monoclinic C₄H₁₀Cl₂N₁₀Zn (C2/c), (001) in-plane biaxial strain of +2.4%
functional: r2SCAN+D3(BJ)
remark: doubtful
hole mass (harmonic mean over directions): 9.122 m_e

orthorhombic BrCl₂Li₂Rb (Immm), ε = +1.6% along [010], all other strain components zero
functional: r2SCAN+rVV10
remark: doubtful
hole mass (harmonic mean over directions): 1.501 m_e

tetragonal BaFGeSc (P4/nmm)
functional: SG4
remark: doubtful
hole mass (harmonic mean over directions): 0.981 m_e

CaSbAsO6 (P-31m)
functional: DFT (LDA)
remark: doubtful
hole mass (harmonic mean over directions): 4.015 m_e

K4CuAgSbBi (Cm)
functional: DFT-PBEsol
hole mass (harmonic mean over directions): 1.312 m_e

monoclinic Cd₃Mg₃Se₂Te₄ (Cm)
functional: DFT-r2SCAN
hole mass (harmonic mean over directions): 0.414 m_e

wurtzite-derived N₃PZn₂, +2.4% [100] uniaxial strain
functional: DFT-PBEsol
hole mass (harmonic mean over directions): 0.844 m_e
energy relative to the unstrained cell: 4.898 meV/atom
uniaxial stress, positive in tension: 6.357 GPa

monoclinic C₂H₄Sb₄ (Cc)
functional: rVV10
remark: doubtful
hole mass (harmonic mean over directions): 1.537 m_e

N (Cmcm), at 4.5 GPa
functional: vdW-DF3-opt1
hole mass (harmonic mean over directions): 3.051 m_e

cubic IrLiSiZr (F4̄3m)
functional: DFT-PBEsol
hole mass (harmonic mean over directions): 0.663 m_e
shear modulus (Hill average): 79.70 GPa
Young's modulus (Hill average): 207.2 GPa
elastic constant C11: 245.6 GPa
elastic constant C12: 135.5 GPa

tetragonal AgBa₂O₄Sc (P4/mmm)
functional: LMBJ
remark: doubtful
hole mass (harmonic mean over directions): 1.219 m_e

tetragonal N₂OTaY (P4mm), at a pressure of 5 GPa
functional: TASK
hole mass (harmonic mean over directions): 0.466 m_e

monoclinic C₆F₆ (P2₁/c)
functional: rVV10
hole mass (harmonic mean over directions): 3.732 m_e

monoclinic C₈H₄N₂S₂ (P2₁/c), at a pressure of 4 GPa
functional: r2SCAN+D3(BJ)
hole mass (harmonic mean over directions): 1.764 m_e

monoclinic C₇H₁₀O₅ (P2₁), at a pressure of 6 GPa
functional: MS-PBEl
remark: doubtful
hole mass (harmonic mean over directions): 6.634 m_e

cubic CdF₆MgRb₂ (Fm3̄m), (001) in-plane biaxial strain of +1%
functional: PBEsol+D3
remark: doubtful
hole mass (harmonic mean over directions): 2.586 m_e

hexagonal Kr (P6₃/mmc), at a pressure of 2 GPa
functional: rev-vdW-DF2
hole mass (harmonic mean over directions): 1.416 m_e

orthorhombic AuCNO (Cmcm)
functional: DFT (LDA)
remark: doubtful
hole mass (harmonic mean over directions): 0.464 m_e

tetragonal Pb₃Se₅Sn₃Te (P4mm)
functional: BLYP
hole mass (harmonic mean over directions): 0.239 m_e

C6Cl6 (P21/c)
functional: rVV10
hole mass (harmonic mean over directions): 3.076 m_e

CaSnS2 (Fd-3m)
functional: DFT-r2SCAN
hole mass (harmonic mean over directions): 0.533 m_e
energy relative to the P4/mmm order: 45.17 meV/atom

trigonal Pd₃S₈V₂ (P3̄m1)
functional: r2SCAN+SOC
hole mass (harmonic mean over directions): 1.151 m_e

orthorhombic GeO₃Ti (Amm2)
functional: MS2
hole mass (harmonic mean over directions): 0.665 m_e

trigonal BaO₉Sr₂Ti₃ (P3̄m1), ε = +2.4% along [112̄0], all other strain components zero
functional: mBJ
remark: doubtful: the result may have an error that comes from the set-up or the analysis
hole mass (harmonic mean over directions): 1.450 m_e

trigonal BeMn₂Se₂Te (P3m1)
functional: DFT-HSE06
remark: not the ground state
hole mass (harmonic mean over directions): 0.328 m_e
largest spin moment on one atom: 4.539 μB

monoclinic MgMn₂S₂Se₄Zn₃ (Cm), using the MgZn₃Cd₂S₂Se₄ cell parameters
functional: DFT-r2SCAN
hole mass (harmonic mean over directions): 0.436 m_e
largest spin moment on one atom: 4.430 μB

monoclinic O₈Pb₂Zr₃ (C2/m)
functional: DFT-PBEsol
hole mass (harmonic mean over directions): 0.785 m_e

monoclinic Al₂S₂Se₃ (Cm), -2% [010] uniaxial strain
functional: DFT-PBEsol
hole mass (harmonic mean over directions): 2.078 m_e
energy relative to the unstrained cell: 3.044 meV/atom
uniaxial stress, positive in tension: -2.072 GPa

monoclinic O₄SrW (P2/c), +3% [001] uniaxial strain
functional: DFT-r2SCAN
hole mass (harmonic mean over directions): 1.993 m_e

monoclinic Br₃C₂N (P2₁/c), at a pressure of 1.5 GPa
functional: DFT (LDA)
remark: doubtful
hole mass (harmonic mean over directions): 2.662 m_e

rhombohedral HgMg₂Se₄Zn (R3m)
functional: HLE17
hole mass (harmonic mean over directions): 0.436 m_e

pyrochlore-type La₂O₇Zr₂
functional: r2SCAN+SOC
remark: doubtful
hole mass (harmonic mean over directions): 0.842 m_e